Computed values

SevenNet-0 (machine-learned potential) gives Au2Cu (space group I4/mcm) a ΔHf of 0.01 eV per atom.
PET-OMAD-S (machine-learned potential) gives TiReSi (space group P-62m) a ΔHf of -0.77 eV per atom.
PBEsol predicts that Rh3Sn (space group P63/mmc) has a ΔHf of -0.27 eV per atom.
MACE-MPA-0 (machine-learned potential) predicts that LaAlSi (space group I4_1md) has a ΔHf of -0.68 eV per atom.
optB88-vdW predicts that ScAlCl6 (space group C2) has a ΔHf of -2.14 eV per atom.
rMS-RPBEl gives TiV3CN3 (space group Pm-3m) a ΔHf of -0.94 eV per atom.
PET-OMat-S+D3(BJ) (machine-learned potential) gives Li3SbSe2S2 (space group Fmm2) a ΔHf of -0.86 eV per atom.
SevenNet-0 (machine-learned potential) gives SnHfSi2O7 (space group C2) a ΔHf of -2.72 eV per atom.
HSE06 gives InAu2Sb (space group Pm) (remark: doubtful: it relaxed to a cell whose proportions differ from the given one's by over 8%) a ΔHf of -0.10 eV per atom.
PET-OMAD-S (machine-learned potential) predicts that In2HfCl2Br4 (space group C2/m) has a ΔHf of -1.28 eV per atom.
r2SCAN predicts that ScPO4 (space group P2/c) has a ΔHf of -2.78 eV per atom.
HSE06 predicts that Ni3TeO6-type ScSbMn2O6 (remark: not the ground state) has a ΔHf of -2.24 eV per atom.
LDA predicts that ZnHg3SeTe3 (space group R3m) has a ΔHf of -0.22 eV per atom.
r2SCAN gives CuHg2AlSe2S2 (space group Fmm2) a ΔHf of -0.54 eV per atom.
When PtAl (P213) is measured, the formation enthalpy is -47.95 kcal/mol (298 K). HSE06 predicts that B20 PtAl has a ΔHf of -1.24 eV per atom.
PET-OMat-S (machine-learned potential) predicts that Mg5CdTe2SSe3 (space group Pmm2) has a ΔHf of -0.96 eV per atom.
r2SCAN predicts that Ti4InGa (space group C2/m) (remark: doubtful: it relaxed to a cell whose proportions differ from the given one's by over 8%) has a ΔHf of -0.30 eV per atom.
LDA predicts that antiperovskite Co3ZnC has a ΔHf of -0.09 eV per atom.
rev-vdW-DF2 gives Zr3Pd4Sb4 (space group I-42m) a ΔHf of -0.67 eV per atom.
GAM predicts that SrGa2H6 (space group R3m) (remark: doubtful: it includes the strain energy of another functional's geometry) has a ΔHf of 0.11 eV per atom.
r2SCAN predicts that Ga4InAs5 (space group I-4m2) has a ΔHf of -0.43 eV per atom.
LDA predicts that MgCdSeS (space group I4_1md) has a ΔHf of -0.96 eV per atom.
r²SCAN+D3(BJ)+SOC gives Li2Ga2SeTe3 (space group C2) a ΔHf of -0.80 eV per atom.
LAK predicts that Hf2ZrSSe5 (space group Cm) (remark: doubtful: it includes the strain energy of another functional's geometry) has a ΔHf of -1.53 eV per atom.